Relaxed structures from a DFT study of a regular Hf-O bond near the interface of HfSiO4 on Si(001)

They can include metastable forms and reference structures, such as a clean host or a free molecule. Learned potentials proposed many of the starting structures, and made any amorphous part.

A reaction's end (H6Hf19O88Si123), relaxed in HSE06:
236
Lattice="10.8885 0 0 0 10.8885 0 -1.2979 0.0441 32.6726" pbc="T T T"
O 1.198 3.934 0.098
O 3.597 6.814 0.1
O 9.251 1.423 0.164
Si 4.826 5.769 0.448
Si 0.25 5.223 0.474
Si 5.626 10.244 0.463
Si 8.111 2.497 0.64
Si 7.428 8.653 0.648
Si 10.351 0.342 0.71
Si 2.551 7.922 0.736
Si 2.277 2.884 0.769
Si 9.329 4.178 1.744
Si 6.485 1.236 1.773
Si 6.451 6.869 1.806
Si 3.846 4.149 1.915
Si 3.844 9.524 1.867
Si 9.187 9.569 1.902
Si 1.042 1.409 2.062
Si 1.104 6.727 2.072
Si 7.889 5.485 3.096
Si 5.194 2.681 3.156
Si 10.557 8.17 3.233
Si 2.47 10.88 3.24
Si 7.854 0.025 3.29
Si 10.578 2.844 3.3
Si 5.125 8.145 3.289
Si 2.507 5.427 3.393
Si 6.565 4.081 4.501
Si 3.81 1.381 4.581
Si 9.225 1.422 4.609
Si 9.191 6.812 4.571
Si 1.083 9.52 4.575
Si 6.5 9.527 4.625
Si 1.082 4.098 4.69
Si 3.823 6.823 4.705
Si 10.615 0.027 5.918
Si 5.22 5.421 5.942
Si 5.146 0.018 5.961
Si 2.446 2.704 5.982
Si 7.878 2.765 5.958
Si 10.577 5.484 5.962
Si 2.424 8.192 5.99
Si 7.863 8.162 5.966
Si 1.077 1.349 7.334
Si 6.519 1.386 7.3
Si 3.824 4.087 7.296
Si 9.241 4.109 7.333
Si 1.054 6.831 7.32
Si 6.532 6.791 7.345
Si 9.253 9.545 7.276
Si 3.79 9.555 7.342
Si 2.444 5.459 8.631
Si 7.887 10.897 8.631
Si -0.283 2.732 8.678
Si 5.171 2.739 8.663
Si 7.892 5.449 8.716
Si -0.294 8.196 8.663
Si 5.154 8.169 8.682
Si 2.432 10.898 8.713
Si 3.825 1.391 10.026
Si 9.218 1.361 10.016
Si 1.109 4.103 10.009
Si 3.772 6.808 10.031
Si 9.255 6.84 10.04
Si 1.061 9.519 10.05
Si 6.548 9.538 10.018
Si 6.512 4.08 10.057
Si 5.192 0.025 11.363
Si 7.852 2.687 11.407
Si 2.493 2.773 11.375
Si -0.25 5.472 11.356
Si 5.141 5.46 11.389
Si 2.418 8.157 11.413
Si 7.888 8.181 11.408
Si -0.318 10.886 11.368
Si 1.102 1.373 12.619
Si 9.251 4.099 12.648
Si 6.493 6.819 12.743
Si 3.834 9.548 12.688
Si 6.493 1.337 12.831
Si 3.834 4.113 12.811
Si 1.07 6.791 12.804
Si 9.23 9.549 12.787
Si -0.237 2.739 13.926
Si 2.46 0.04 13.973
Si 7.857 5.392 14.017
Si -0.318 8.162 14.139
Si 5.161 8.231 14.107
Si 5.163 2.735 14.214
Si 2.471 5.467 14.183
Si 7.843 10.842 14.202
Si 9.313 1.421 15.296
Si 1.058 4.033 15.397
Si 9.089 6.812 15.406
Si 1.176 9.55 15.35
Si 3.68 1.379 15.483
Si 6.616 4.06 15.544
Si 3.861 6.863 15.524
Si 6.502 9.459 15.657
Si -0.087 0.173 16.565
Si -0.494 5.301 16.56
Si 5.624 5.85 16.68
Si 8.363 2.961 16.784
Si 2.743 8.523 16.799
Si 4.895 10.781 16.807
Si 2.024 2.445 16.86
Si 7.315 7.513 16.86
O 9.371 4.195 17.212
O 0.933 1.258 17.311
O 3.84 9.643 17.506
H 10.106 10.291 17.613
O 0.302 6.184 17.661
H 7.763 10.605 17.953
O 5.348 0.806 18.1
O 8.196 2.079 18.114
H 5.238 5.486 18.064
H 7.96 9.904 18.104
O 2.353 2.981 18.35
O 2.068 8.214 18.255
O 7.634 7.519 18.473
Hf 0.577 7.185 19.286
O 3.151 0.661 19.613
Si 4.784 1.012 19.598
O -0.341 0.475 19.83
O 9.905 8.581 19.762
Hf 3.188 9.434 19.877
Hf 8.825 1.764 19.977
Hf 1.521 2.123 19.981
O 9.811 5.912 20.009
O 4.142 7.751 20.064
O 5.079 2.468 20.206
O -0.119 3.281 20.156
O 4.329 5.07 20.246
O 1.94 6.277 20.303
O 1.26 9.245 20.304
O 7.47 0.469 20.354
Hf 8.233 7.312 20.353
O 8.329 3.678 20.463
Si -0.238 9.866 20.492
O 5.192 10.556 20.476
Si 9.722 4.42 20.726
Si 3.506 6.394 20.718
Si 4.244 3.64 20.996
O 2.705 3.193 21.083
O 7.578 9.016 21.255
Si 6.605 10.39 21.459
O 7.047 6.254 21.657
O 1.382 0.967 21.88
O 3.157 9.775 22.044
O 9.324 1.676 22.121
O -0.62 9.922 22.053
O 9.971 4.764 22.296
O 3.61 6.61 22.295
O 9.281 7.384 22.341
O 4.906 3.891 22.488
O 5.726 9.261 22.609
Si 2.656 0.309 22.706
O 6.916 0.56 22.699
O 3.82 1.366 22.923
Si 8.015 1.676 23.14
Si 9.655 6.064 23.217
Hf 7.336 8.021 23.185
Hf -0.189 0.405 23.311
Hf 6.553 5.053 23.324
Hf 4.121 8.209 23.33
O 7.328 3.115 23.375
O 5.73 6.976 23.885
O 8.245 5.916 24.046
O 2.082 8 24.036
O 1.838 10.91 24.089
Hf 4.565 2.697 24.194
O 0.031 6.216 24.183
O 8.912 1.008 24.363
O 7.853 9.133 24.663
Si 1.331 6.833 24.892
O 5.655 1.326 25.028
O -0.24 10.038 24.952
O 5.621 4.396 25.161
O 2.418 5.673 25.227
O 3.96 9.223 25.179
O 3.008 3.135 25.324
Hf 1.733 9.449 25.723
Hf 8.856 10.323 25.8
Si 2.521 4.396 26.214
O 0.952 7.698 26.203
Si 5.902 1.109 26.584
Si 4.512 9.286 26.705
O 7.434 0.677 26.919
O 1.071 4.268 26.946
O -1.07 1.177 26.971
O 5.631 8.178 27.077
O 5.048 10.747 27.088
Hf 5.709 4.434 27.21
O 1.192 10.649 27.209
O 5.635 2.508 27.309
O 3.588 4.615 27.447
O 8.976 9.184 27.417
O 3.146 9.123 27.537
O 7.624 4.725 27.74
Si 0.197 0.778 27.833
O 1.117 2.014 28.417
O 5.179 6.147 28.646
Si 5.785 7.657 28.629
Hf 8.398 1.095 28.682
Hf 0.591 4.094 28.788
O 9.561 3.21 28.887
Si 8.466 8.895 28.912
Si 8.64 4.598 28.989
O 7.369 7.692 28.998
O 3.522 0.845 29.087
O -0.928 5.605 29.071
O -0.597 0.299 29.195
O 7.838 10.269 29.476
Si 2.295 1.694 29.595
O 5.251 3.817 29.561
O 4.889 8.562 29.599
Hf 3.675 5.041 29.711
O 1.609 5.713 29.652
Hf 3.34 9.781 29.689
O 7.171 2.079 29.787
O -1.097 8.504 29.832
O 2.398 3.308 29.898
O 1.604 8.785 29.939
O 7.721 4.551 30.332
Si 6.55 3.4 30.437
Hf 0.165 7.011 30.411
O 1.562 0.671 30.625
Hf 0.182 10.097 30.755
O 3.964 5.384 31.601
O 3.845 10.259 31.587
O -0.946 6.09 31.741
O 6.127 3.186 31.972
H 6.559 8.295 31.954
O 0.409 8.415 32.067
O -1.042 10.776 32.076
H 1.675 2.228 32.344

A reaction's end (H6Hf19O88Si123), relaxed in HSE06:
236
Lattice="10.8885 0 0 0 10.8885 0 -1.2979 0.0441 32.6726" pbc="T T T"
O 1.189 3.932 0.09
O 3.599 6.808 0.106
O 9.253 1.418 0.158
Si 4.829 5.764 0.446
Si 5.622 10.235 0.436
Si 0.243 5.223 0.467
Si 8.11 2.488 0.637
Si 7.424 8.646 0.635
Si 10.355 0.338 0.702
Si 2.553 7.917 0.733
Si 2.267 2.88 0.758
Si 9.323 4.176 1.737
Si 6.477 1.227 1.758
Si 6.448 6.869 1.802
Si 3.839 4.144 1.905
Si 3.842 9.526 1.853
Si 9.181 9.566 1.888
Si 1.035 1.411 2.059
Si 1.098 6.724 2.065
Si 5.187 2.677 3.14
Si 7.883 5.484 3.088
Si 10.548 8.168 3.219
Si 2.464 10.879 3.229
Si 7.845 0.021 3.277
Si 10.57 2.845 3.294
Si 5.119 8.148 3.279
Si 2.5 5.423 3.383
Si 6.553 4.081 4.487
Si 3.801 1.384 4.567
Si 9.212 1.423 4.596
Si 9.182 6.814 4.561
Si 1.07 9.519 4.559
Si 6.49 9.53 4.616
Si 1.072 4.101 4.683
Si 3.812 6.826 4.69
Si 5.134 0.025 5.949
Si 10.602 0.026 5.901
Si 7.864 2.767 5.944
Si 5.207 5.424 5.927
Si 2.436 2.705 5.969
Si 10.565 5.488 5.951
Si 2.408 8.193 5.974
Si 7.852 8.165 5.954
Si 1.064 1.348 7.315
Si 6.504 1.393 7.288
Si 3.81 4.093 7.283
Si 9.225 4.114 7.317
Si 1.04 6.834 7.31
Si 6.515 6.797 7.328
Si 3.766 9.565 7.32
Si 9.238 9.55 7.265
Si 7.868 0.014 8.62
Si -0.298 2.73 8.65
Si 2.428 5.46 8.621
Si -0.307 8.204 8.65
Si 2.412 0.014 8.704
Si 5.156 2.747 8.651
Si 7.875 5.456 8.699
Si 5.128 8.183 8.652
Si 3.807 1.401 10.012
Si 9.206 1.37 9.996
Si 1.089 4.091 9.987
Si 6.493 4.093 10.043
Si 3.75 6.831 10.005
Si 9.237 6.851 10.02
Si 1.038 9.528 10.047
Si 6.51 9.548 9.995
Si -0.273 5.463 11.319
Si 5.166 0.038 11.357
Si 7.842 2.698 11.382
Si 2.473 2.772 11.368
Si 5.123 5.494 11.357
Si 2.397 8.162 11.407
Si 7.851 8.192 11.373
Si -0.345 10.898 11.364
Si 1.089 1.364 12.627
Si 9.229 4.112 12.633
Si 6.485 6.828 12.729
Si 3.805 9.564 12.688
Si 6.484 1.36 12.806
Si 3.808 4.161 12.767
Si 1.039 6.77 12.766
Si 9.159 9.569 12.757
Si -0.251 2.759 13.902
Si 2.423 0.022 14.01
Si 7.837 5.398 14.018
Si -0.426 8.106 14.036
Si 5.187 2.829 14.134
Si 5.161 8.252 14.084
Si 2.443 5.473 14.181
Si 7.802 10.87 14.221
Si 9.298 1.464 15.282
Si 1.024 9.425 15.264
Si 3.726 1.507 15.373
Si 1.018 4.041 15.406
Si 9.044 6.82 15.413
Si 3.872 6.884 15.487
Si 6.604 4.089 15.565
Si 6.452 9.468 15.692
Si -0.138 0.116 16.481
Si -0.504 5.343 16.585
Si 4.876 0.022 16.733
Si 5.601 5.884 16.704
Si 2.595 8.427 16.736
Si 2.023 2.418 16.814
Si 8.367 2.983 16.805
Si 7.298 7.548 16.906
O 3.327 10.05 17.036
H 2.588 10.708 17.049
O 1.14 1.011 17.085
O 9.359 4.232 17.234
H 10.026 10.358 17.602
O 0.316 6.249 17.652
O 5.276 0.805 18.106
O 8.229 2.066 18.111
H 5.167 5.516 18.075
O 2.235 2.874 18.344
O 2.259 8.095 18.286
O 7.664 7.538 18.494
H 4.651 9.075 18.712
Hf 0.637 7.21 19.321
Si 4.761 1.009 19.627
O 3.146 0.624 19.675
O -0.254 0.489 19.823
O 9.957 8.588 19.759
Hf 8.86 1.742 19.984
O 9.847 5.912 20.005
Hf 1.531 2.096 20.082
Hf 3.357 9.384 20.073
O 5.078 2.494 20.159
O -0.088 3.282 20.187
O 1.323 9.227 20.222
O 7.531 0.42 20.343
O 4.282 5.106 20.383
Hf 8.282 7.324 20.377
O 8.358 3.658 20.451
O 1.871 6.258 20.463
Si -0.155 9.865 20.477
O 5.212 10.65 20.601
Si 9.74 4.423 20.731
O 4.04 7.732 20.908
Si 4.283 3.622 21.039
O 2.741 3.187 21.129
Si 3.356 6.244 21.101
O 7.616 9.016 21.28
Si 6.645 10.395 21.502
O 7.113 6.228 21.646
O 1.405 0.992 21.958
O -0.529 9.917 22.037
O 9.372 1.657 22.121
O 3.171 9.838 22.187
O 9.964 4.77 22.302
O 9.316 7.398 22.354
O 5.008 3.828 22.5
O 5.767 9.266 22.643
O 6.969 0.595 22.704
O 3.403 6.222 22.691
Si 2.68 0.363 22.816
O 3.83 1.432 22.977
Si 8.076 1.692 23.154
Si 9.675 6.073 23.228
Hf 7.341 8.03 23.199
Hf 4.079 8.098 23.235
Hf -0.163 0.387 23.339
Hf 6.615 5.043 23.32
O 7.445 3.148 23.396
O 5.734 6.942 23.811
O 2.054 8.019 24.028
O 8.27 5.945 24.067
O 1.846 0.096 24.19
Hf 4.581 2.744 24.248
O 0.053 6.189 24.194
O 8.956 1.008 24.378
O 7.856 9.134 24.687
Si 1.337 6.837 24.9
O 5.709 1.365 25.012
O -0.23 10.009 24.957
O 3.99 9.139 25.117
O 5.66 4.408 25.182
O 2.426 5.707 25.305
O 3.01 3.156 25.367
Hf 1.763 9.438 25.737
Hf 8.876 10.315 25.811
O 0.946 7.706 26.206
Si 2.519 4.412 26.255
Si 5.921 1.105 26.567
Si 4.547 9.246 26.634
O 7.449 0.681 26.928
O -1.054 1.166 26.983
O 1.068 4.267 26.98
O 5.068 10.719 27.005
O 5.659 8.149 27.061
Hf 5.72 4.422 27.228
O 5.62 2.491 27.308
O 1.188 10.6 27.255
O 8.985 9.185 27.433
O 3.593 4.613 27.486
O 3.182 9.115 27.487
Si 0.208 0.759 27.848
O 7.633 4.702 27.758
O 1.134 1.999 28.415
Si 5.798 7.649 28.618
Hf 8.406 1.091 28.69
O 5.197 6.139 28.655
Hf 0.598 4.074 28.815
O 9.568 3.195 28.911
Si 8.472 8.895 28.923
Si 8.649 4.584 29.007
O 7.378 7.689 29.006
O 3.545 0.833 29.059
O -0.922 5.592 29.085
O -0.593 0.304 29.217
O 7.842 10.266 29.491
Si 2.321 1.68 29.582
O 5.261 3.809 29.564
O 4.895 8.559 29.576
Hf 3.684 5.034 29.712
O 1.616 5.697 29.672
Hf 3.344 9.769 29.65
O 7.176 2.072 29.795
O -1.091 8.502 29.841
O 2.417 3.289 29.904
O 1.611 8.768 29.922
O 7.729 4.542 30.349
Si 6.555 3.393 30.443
Hf 0.169 7.003 30.406
O 1.594 0.648 30.609
Hf 0.2 10.089 30.752
O 3.975 5.379 31.607
O 3.851 10.242 31.56
O -0.951 6.096 31.742
H 6.557 8.28 31.944
O 6.122 3.179 31.975
O 0.42 8.408 32.062
O -1.02 10.773 32.08
H 1.657 2.218 32.332
